Computed values

compound; symmetry; case; theory; remark; Seebeck coefficient at 300 K (doping 1e+18 per cm³) [μV/K]; Seebeck coefficient at 300 K (doping 1e+19 per cm³) [μV/K]; Seebeck coefficient at 300 K (doping 1e+20 per cm³) [μV/K]; Seebeck coefficient at 300 K (doping 1e+21 per cm³) [μV/K]
zircon-type NdVO4; -; p-type carriers; hybrid DFT (HSE06); -; 772; 574; 377; 191
SrSi6N8; Imm2, no. 44; p-type carriers; HSE06+SOC; -; 674; 476; 285; 124
SrLa4ON4; I4/m, no. 87; electron carriers; r2SCAN+SOC; The undoped crystal's own electrons and holes change the coefficient by 10 μV/K or more up to 10¹⁸ per cm³ at 600 K and up to 10¹⁹ at 900 K, and the second set's often at heavier doping and lower temperature too. Those values hang on the gap, and on giving electrons and holes the same relaxation time. r2SCAN usually makes a gap too narrow. HSE06 gives these bands a gap of 1.31 eV; -506; -311; -139; -36
SnS2; R-3m; holes; r2SCAN+SOC; -; 682; 484; 285; 94
MoSb2O6; P-1, no. 2; electron carriers; r2SCAN+SOC; -; -576; -378; -181; -28
Ag2HgGeTe3S; Cm, no. 8; p-type carriers; HSE06+SOC; -; 356; 182; 94; 46
Y3BiO7; Cmcm; holes; HSE06+SOC; -; 586; 389; 200; 67
Ba2ZnBi2; Ibam; holes; r2SCAN+SOC; The undoped crystal's own electrons and holes change the coefficient by 10 μV/K or more up to 10²⁰ per cm³ at 300 K, up to 10²⁰ at 600 K and up to 10²⁰ at 900 K, and the second set's often at heavier doping and lower temperature too. Those values hang on the overlap, and on giving electrons and holes the same relaxation time. r2SCAN can close a real gap. HSE06 gives these bands no gap; 13; 17; 46; 20